DFT-r2SCAN gives Na2TaPN4 (I-4) a cohesive energy with spin-orbit coupling of 4.95 eV/atom.

DFT-r2SCAN gives Ag2CaZn10 (Fmmm) an interband ε2 (3 eV) of 9.9 and an interband ε2 (5 eV) of 3.7.

r²SCAN+U shifted to the HSE06 gap gives KBa2CoO4 (I4/mmm) a refractive index at long wavelengths of 1.95, an electronic permittivity of 3.78, a refractive index at 589 nm of 2.00, a birefringence at long wavelengths of 0.135, a birefringence at 589 nm of 0.162 and a Abbe number of 26.

r²SCAN+rVV10 gives Pr2Se5U (Pnma) a mean Bader charge (Pr) of 1.88 e, a mean Bader charge (U) of 1.98 e and a mean Bader charge (Se) of -1.15 e.